According to r2SCAN molecular dynamics, the recoil ejection of Cl from the surface of pristine Si(100) in the p(2×2) buckled-dimer reconstruction after an uptake of 0.8 HCl nm⁻² (kick along the outward normal to the Cl atom, which has 1 Cl-Si bond to the surface and is outermost, 1.18 nm² cell at 0 K, one trajectory after a recoil of 5.064 eV) has a ΔPE at 10.14 fs of 0.88 eV, a ΔPE at 22.36 fs of 2.02 eV, a ΔPE at 35.56 fs of 2.88 eV, a ΔPE at 53.16 fs of 3.62 eV and a ΔPE at 75.16 fs of 3.98 eV.